Simulation summary

low-cristobalite SiO₂(101) carrying 4.9 single (Q³) SiOH groups per 100 Å², reaction O-H* + SiH3(NMe2) → O-SiH3* + HNMe2 (first ligand exchange), simulation cell of area 1.63 nm²; r2SCAN+rVV10 (remark: so low a frequency is only rough); lower bound on the magnitude of the TS imaginary frequency: 93 1/cm